Compound & Space group & System & Theory & Result & experiment \\
\hline
cubic CsGeI$_3$ & - & - & HSE06 & theoretical E$_g$ 0.71 eV & CsGeI3 (R3m): band gap = 1.53 eV \\
K3MoOHS4 & Pmn21 & - & r2SCAN+rVV10 & mass density 2.47 g/cm^3; decomposition energy (negative if stable) -15 meV/atom; cohesion energy 3.90 eV atom⁻¹ & - \\
Hf(CN$_2$)$_2$ & C2/m & - & r2SCAN+D4 & mean atomic volume 12.7 Å3/atom & - \\
Sc$_3$ZrC$_3$ & Amm2 & - & r2SCAN+rVV10 & net magnetization 0.14 μB per atom & - \\
Zn$_2$Ga$_2$Te$_5$ & Imm2 & temperature: 300, grain: 50 & r2SCAN & largest eigenvalue of κ$_{lat}$ (r2SCAN, phonon BTE, T = 300 K) 6.95 W m⁻¹ K⁻¹; lowest principal lattice thermal conductivity at 300 K from the phonon Boltzmann equation with r2SCAN force constants 2.90 W m⁻¹ K⁻¹; κ$_L$,max/κ$_L$,min at 300 K (r2SCAN, BTE) 2.39; average lattice thermal conductivity κ$_L$ at 300 K without isotope scattering (Boltzmann transport equation, r2SCAN) 4.52 W m⁻¹ K⁻¹; mean ratio of phonon line width to phonon frequency at 300 K (DFT-BTE, r2SCAN) 1.1 %; Λ$_{50}$ at 300 K (phonon BTE, r2SCAN) 46.5 nm & - \\
BaGa$_2$H$_2$ & P-3m1 & - & r2SCAN+rVV10 & transport spin polarization (negative if minority spins dominate) 0.0 %; root mean square Fermi velocity 5.31 10⁵ m/s; smallest principal plasma frequency 1.06 eV; ρ × λ 168.1 10⁻¹⁶ Ω m²; best-axis ρλ product 152.9 10⁻¹⁶ Ω m²; ρλ along the worst axis 209.7 10⁻¹⁶ Ω m² & - \\
La$_2$MgH$_4$O$_2$ & I4/mmm & - & r2SCAN & mean atomic volume 14.4 Å3/atom & - \\
CaLa$_2$Si$_2$Te$_2$ & R-3m & - & a learned potential, which relaxed it where DFT didn't & MLFF-relaxed volume 27.34 Å3/atom; formation energy E$_f$ from a purely MLIP-based relaxation -1.367 eV atom⁻¹; distance to the convex hull for the structure optimised solely with a machine-learnt potential 16 meV/atom & - \\